Calculated properties

compound, symmetry, system, functional, remark, surface energy σ [J/m²]
GaAl4N5, I-4, "(100) surface, 3.5 Å film", DFT (r2SCAN), -, 3.7
RuIr3, "P63/mmc, #194", "(10-10)-oriented surface, 9.4 Å film", hybrid DFT (HSE06), doubtful: it includes the strain energy of another functional's geometry, 2.9
InBi, Pmmn, "(010) surface, 14.1 Å film", hybrid DFT (HSE06), doubtful: it includes the strain energy of another functional's geometry, 0.4
KTlCl2, "R3m, #160", "(11-20)-oriented surface, 8.7 Å film", DFT (PBEsol), -, 0.2
Pt7Ag5, "P2/m, #10", "(100)-oriented surface, 17.8 Å film", BLYP, doubtful: it includes the strain energy of another functional's geometry, 1.0
TiCrMnAl, F-43m, "(110) surface, 4.2 Å film", rMS-RPBEl, doubtful: it includes the strain energy of another functional's geometry, 2.0
NiCu3, "P4/mmm, #123", "(110)-oriented surface, 3.5 Å film", DFT (r2SCAN), -, 1.9
CaLa2P, "R-3m, #166", "(11-20)-oriented surface, 8.0 Å film", vdW-DF-C09, doubtful: it includes the strain energy of another functional's geometry, 1.0
RbKZn2P2, "P-3m1, #164", "(11-20)-oriented surface, 6.1 Å film", DFT (r2SCAN), -, 0.6
Co3Ni2Ag, P-6m2, "(11-20) surface, 5.1 Å film", EAM (force field), -, 1.7
Fe2Pt2Ni3, "C2/m, #12", "(100)-oriented surface, 4.1 Å film", BEEF-vdW, doubtful: it includes the strain energy of another functional's geometry, 2.1
NbW2Mo8, "C2/m, #12", "(100)-oriented surface, 5.6 Å film", DFT (PBEsol), -, 3.9